With r2SCAN on HSE06 geometries, we obtain for Si on Ga's site next to a vacancy of In in InGaZnO4 in P2/m (Ga and Zn ordered in rows, charge -1, spin 1/2, on the In site with 6 O at a mean 2.19 Å, about C1 symmetry, nucleus: In with 6 O at 2.14 to 2.24 Å, 5.06 Å from the atom with the most spin) a NQCC of ¹¹⁵In of 155 MHz and a ∫(ρ↑ − ρ↓) dV over the atom's Voronoi cell of 0.000 electrons.
With DD-PBE0 on HSE06 geometries, we obtain for Mg on In's site next to a vacancy of O in bixbyite In2O3 in Ia-3 (charge +2, spin 1/2, on the In site with 6 O at a mean 2.19 Å, about C1 symmetry, nucleus: In with 6 O at 2.17 to 2.19 Å, 3.68 Å from the atom with the most spin) a NQCC of ¹¹⁵In of 150 MHz and a ∫(ρ↑ − ρ↓) dV over the atom's Voronoi cell of -0.003 electrons.
With r2SCAN on HSE06 geometries, we obtain for In on Hf's site next to a vacancy of O in monoclinic HfO2 in P21/c (charge +2, spin 1/2, on the O site with 3 Hf at a mean 2.08 Å, about C1 symmetry, nucleus: In with 6 O at 2.09 to 2.22 Å, part of the defect, 2.2 Å from the atom with the most spin) (remark: the sign means little, as η is near 1) a NQCC of ¹¹⁵In of -194 MHz.